When one Ar atom in a-GeO₂ (guest stationary in the most stable position of one cell, its centre 2.97 Å from the nearest atom of the empty glass, nearest guest–host pair Ar–O at 3.08 Å) is calculated with r2SCAN+rVV10 (remark: a learned potential made the glass), the highest harmonic vibrational wavenumber of the guest in the rigid glass is 100 cm⁻¹, the harmonic wavenumber ν̃ of the 2nd highest guest mode in a rigid glass matrix is 60 cm⁻¹ and the rigid-host harmonic frequency ω of guest mode 3 (in descending order of frequency) is 30 cm⁻¹.